Simulation summary

Q: What does PBEsol+DMFT give for Pt2Pd3 [I4/mmm]?
A: The largest persistent d-electron local moment in the paramagnet is 0.103 μB, the max. d-shell μ_inst is 0.784 μB and the quasiparticle mass enhancement 1/Z is 1.091.

Task: estimate the PBEsol+DMFT result for TiRhCo4 [#216].
Answer: largest persistent d-electron local moment in the paramagnet 0.663 μB, max. d-shell μ_inst 1.607 μB and quasiparticle mass enhancement 1/Z 1.931

Task: estimate the PBEsol+DMFT result for copper(II) metasilicate [#51] (+1% biaxial strain in the (001) plane, other dimensions held) (remark: not the ground state).
Answer: largest persistent d-electron local moment in the paramagnet 0.858 μB and max. d-shell μ_inst 0.938 μB

Q: What does PBEsol+DMFT give for CaCrBr5Cl [#1]?
A: The largest persistent d-electron local moment in the paramagnet is 3.154 μB and the max. d-shell μ_inst is 3.380 μB.

Q: What does PBEsol+DMFT give for CrGa [#63]?
A: The largest persistent d-electron local moment in the paramagnet is 1.384 μB, the max. d-shell μ_inst is 2.466 μB and the quasiparticle mass enhancement 1/Z is 2.703.

Q: What does PBEsol+DMFT give for Sc4Mn5RuSn2 [#12]?
A: The largest persistent d-electron local moment in the paramagnet is 3.201 μB and the max. d-shell μ_inst is 3.427 μB.

Q: What does PBEsol+DMFT give for Sr2LaNi [P4mm]?
A: The largest persistent d-electron local moment in the paramagnet is 0.054 μB, the max. d-shell μ_inst is 0.974 μB and the quasiparticle mass enhancement 1/Z is 1.072.

Q: What does PBEsol+DMFT give for TaNbAl [#107]?
A: The largest persistent d-electron local moment in the paramagnet is 0.151 μB, the max. d-shell μ_inst is 1.739 μB and the quasiparticle mass enhancement 1/Z is 1.059.